{"formula": "rutile-type CrO2", "case": "(100) surface, 11.0-Å-thick slab", "xc": "DFT (PBEsol)", "density of states within about 0.2 eV of the Fermi level [states/eV per atom]": 0.349, "spin polarisation near the Fermi level [%]": 99.91}
{"formula": "PtInGa", "sg": "#216", "case": "Zn incorporated on the In sublattice, substitution level 1/8", "xc": "DFT (PBEsol)", "density of states within about 0.4 eV of the Fermi level [states/eV per atom]": 0.423}
{"formula": "GaAl3N4", "sg": "#156", "case": "neutral vacancy on the Al sublattice (site 3 of 3), 32-atom supercell", "xc": "PBE+D3(BJ)", "remark": "doubtful: the moment doesn't fit the electron count, so bands are partly filled on this k-mesh", "net spin moment of the cell [μB]": 1.438, "largest spin moment on one atom [μB]": 0.306}
{"formula": "SnGe2SeTe2", "sg": "#156", "case": "Br incorporated on the Se sublattice, substitution level 1/4", "xc": "DFT (PBE)", "substitution energy [eV]": 0.47}
{"formula": "WMo2Ge4Si2", "sg": "C2/m", "case": "(001) surface, 18.7 Å film", "xc": "DFT (PBEsol)", "computed band gap [eV]": 0.00}
{"formula": "InBr3", "sg": "#12", "case": "2D sheet, 1 monolayer", "xc": "HSE06@PBE", "remark": "doubtful: the k-points may have missed a band edge, or a crossing of bands", "computed smallest direct gap [eV]": 4.178}
{"formula": "Ta2O5", "sg": "#59", "case": "(010) surface, 6.6-Å-thick slab", "xc": "DFT (PBE)", "mean distance to the nearest neighbour [Å]": 1.939, "distance between the film's outermost nuclei [Å]": 4.564, "shortest distance between two atoms [Å]": 1.892}
{"formula": "WMoSi4", "sg": "C2/m", "case": "(100) surface, 7.8 Å film", "xc": "DFT (PBEsol)", "surface energy [J/m2]": 2.68}
{"formula": "anatase-type ZrO2", "sg": "#141", "case": "(001) surface, 8.0-Å-thick slab", "xc": "DFT (PBEsol)", "ionization potential [eV]": 6.00}
{"formula": "Sc4AlInN6", "sg": "#12", "case": "(010) surface, 14.0-Å-thick slab", "xc": "DFT (PBEsol)", "electron affinity [eV]": 2.94}
{"formula": "TlInHf2O6", "sg": "#38", "xc": "MACE-MPA-0 (machine-learned potential)", "formation energy [eV/atom]": -2.50}
{"formula": "niningerite (MgS)", "case": "neutral vacancy on the Mg sublattice, 32-atom supercell", "xc": "r2SCAN meta-GGA", "computed widest gap near the Fermi level [eV]": 3.386, "computed gap between filled and empty levels [eV]": 0.000}